With anisotropic Eliashberg theory in PBEsol, we obtain for rhombohedral Li2BaAg2Bi2 intermetallic (R-3m) a superconducting temperature by anisotropic Eliashberg theory of 0.0 K.
With anisotropic Eliashberg theory in PBEsol, we obtain for tetragonal Zr2NbH2 (zirconium niobium hydride) (I4/mmm) a superconducting temperature by anisotropic Eliashberg theory of 6.7 K.
Calculations on tetragonal Zr2Sn intermetallic (P4/nmm) with anisotropic Eliashberg theory in PBEsol yield a superconducting temperature by anisotropic Eliashberg theory of 0.7 K.
With anisotropic Eliashberg theory in PBEsol, we obtain for cubic RuCuBe2 intermetallic (Fm-3m) a superconducting temperature by anisotropic Eliashberg theory of 0.0 K.
With anisotropic Eliashberg theory in PBEsol, we obtain for orthorhombic Sr2LaNi intermetallic (Cmcm) a superconducting temperature by anisotropic Eliashberg theory of 0.5 K.
Calculations on tetragonal Ti3Ta2Mo2Zn intermetallic (P4/mmm) with anisotropic Eliashberg theory in PBEsol yield a superconducting temperature by anisotropic Eliashberg theory of 10.2 K.
Calculations on NbH (Cccm) with anisotropic Eliashberg theory in PBEsol yield a superconducting temperature by anisotropic Eliashberg theory of 0.0 K.
Calculations on cubic AuZnGe (gold zinc germanide) (F-43m) with anisotropic Eliashberg theory in PBEsol yield a superconducting temperature by anisotropic Eliashberg theory of 1.1 K.